Al₂SeS, sheet; PW91 (remark: doubtful: it includes the strain energy of another functional's geometry); ΔEf: -0.83 eV/atom
Nb4AsP3 [Cm]; SCAN (remark: doubtful: it includes the strain energy of another functional's geometry); ΔEf: -1.00 eV/atom
InAlO₃ [R3c]; PW91 (remark: doubtful: it includes the strain energy of another functional's geometry); ΔEf: -2.26 eV/atom
In6As4SbP [P3m1], 1 + 1 superlattice; PET-OMAD-S (machine-learned potential); ΔEf: -0.16 eV/atom
CaAl2Si2-type BaCd2As2 [P-3m1]; PBE; ΔEf: -0.65 eV/atom
InAuB₂C₂ [P-3m1]; LDA (remark: doubtful: it includes the strain energy of another functional's geometry); ΔEf: 0.54 eV/atom
HfZrSnSiO₈ [Pmm2], 2/2 SL; r²SCAN; ΔEf: -3.01 eV/atom
MoSSe, sheet; PET-OMAD-S+D3(BJ) (machine-learned potential); ΔEf: -0.73 eV/atom
Zr₂AlAsTe₂ [P-4m2]; PET-OMat-S (machine-learned potential) (remark: doubtful: it relaxed to a cell whose proportions differ from the given one's by over 8%); ΔEf: -0.84 eV/atom
PdAuSn4Bi4 [C2], 1 + 1 superlattice; MACE-MPA-0 (machine-learned potential); ΔEf: -0.12 eV/atom
Ti₂MoWC₂ [P3m1], 1/1 SL; PBEsol; ΔEf: -0.51 eV/atom
BaSrMg4Bi4 [P-3m1], 1 + 1 superlattice; rSCAN (remark: doubtful: it includes the strain energy of another functional's geometry); ΔEf: -0.77 eV/atom